Simulation summary

Q: What does TM give for a substitutional strontium impurity at the gadolinium site (Sr_Gd) in rhombohedral NiGdO3 (#167) (sublattice concentration 1/8) (remark: doubtful)?
A: The density of electronic states g(E) within roughly 0.4 eV on either side of the Fermi level is 0.157 states/eV per atom, the spin polarisation of the electronic states near the Fermi level is 33.28 %, the total magnetic moment per cell is 13.97 Bohr magnetons and the largest on-site spin moment is 6.758 Bohr magnetons.

Q: What does r²SCAN give for a neutral missing gallium atom (v_Ga) in cubic GaPtGe (#216) (24 atoms per supercell) (remark: doubtful)?
A: The density of electronic states g(E) within roughly 0.4 eV on either side of the Fermi level is 0.387 states/eV per atom.

Task: estimate the LDA result for Zn substituting for Pd (11-fold site) in Pd2P (P31m) (1 in 18).
Answer: density of electronic states g(E) within roughly 0.4 eV on either side of the Fermi level 0.521 states/eV per atom

Q: What does GGA-PBEsol give for rhombohedral Fe3Mg2P (#166) (remark: not the ground state)?
A: The density of electronic states g(E) within roughly 0.4 eV on either side of the Fermi level is 0.775 states/eV per atom, the spin polarisation of the electronic states near the Fermi level is -34.56 % and the largest on-site spin moment is 1.634 Bohr magnetons.

Q: What does GGA-PBEsol give for Y5Rh2Pt (Fmmm)?
A: The density of electronic states g(E) within roughly 0.4 eV on either side of the Fermi level is 0.842 states/eV per atom.

Task: estimate the r2SCAN+SOC result for a substitutional zinc impurity at the gold site (Zn_Au) (3-fold site) in trigonal Au6Sr2Ge3 (#157) (sublattice concentration 1/18).
Answer: density of electronic states g(E) within roughly 0.4 eV on either side of the Fermi level 0.370 states/eV per atom

Q: What does HISS give for tetragonal NiZrGe2 (#129)?
A: The density of electronic states g(E) within roughly 0.4 eV on either side of the Fermi level is 0.398 states/eV per atom.

Q: What does HSE12 give for a neutral missing tellurium atom (v_Te) (site 4 of 7) in trigonal TiZr3SeTe7 (#156) (36 atoms per supercell)?
A: The density of electronic states g(E) within roughly 0.4 eV on either side of the Fermi level is 0.324 states/eV per atom.